According to PBE, orthorhombic Co7Mn (Cmm2, no. 35) has a ρ of 8.758 g cm⁻³, a ⟨d_NN⟩ of 2.467 Å, a lattice constant a of 4.970 Å, a length of lattice vector b of 8.211 Å, a unit-cell parameter c of 4.343 Å and an average of the 12 shortest interatomic distances from the Mn site of 2.513 Å.
According to PBEsol, trigonal TaSi4C5 (P3m1, no. 156) has a ρ of 5.291 g cm⁻³, a ⟨d_NN⟩ of 1.912 Å, a lattice constant a of 3.126 Å, a unit-cell parameter c of 13.10 Å and an average of the 4 shortest interatomic distances from the Ta site of 2.061 Å.
According to PBE, BaNi2PbSi (I4mm) has a ρ of 7.191 g cm⁻³, a ⟨d_NN⟩ of 2.577 Å, a lattice constant a of 4.319 Å, a unit-cell parameter c of 12.13 Å and an average of the 4 shortest interatomic distances from the Pb site of 2.628 Å.
According to PBEsol, LaIr2 (Fd-3m) has a ρ of 15.59 g cm⁻³, a ⟨d_NN⟩ of 2.857 Å, a lattice constant a of 7.640 Å and an average of the 16 shortest interatomic distances from the La site of 3.203 Å. When it is measured, a = 7.686 Å (C15 Cu2Mg type).